We ran r2SCAN molecular dynamics on one impact of a neutral 25 eV Ar atom on α-quartz SiO2(0001) hydroxylated with 9.7 geminal silanols per nm² (incident along the normal, on a line that passes 1.53 Å from O at the top and 1.77 Å from H 0.1 Å below the top, slab at 0 K, depths below the host's highest atom, negative above it) (remark: the total energy wasn't well conserved; one trajectory, not a mean) and found that its potential energy change at 33.9 fs is 10.66 eV, its potential energy change at 46.9 fs is 11.18 eV, its potential energy change at 106 fs is 12.87 eV, its potential energy change at 163.2 fs is 11.45 eV, its potential energy change at 212.1 fs is 10.21 eV and its potential energy change at 248.9 fs is 8.82 eV.